First-principles data

Compound & Space group & Theory & Calculated band-gap energy [eV] \\
\hline
MgCO3 & #150 & B1WC & 6.61 \\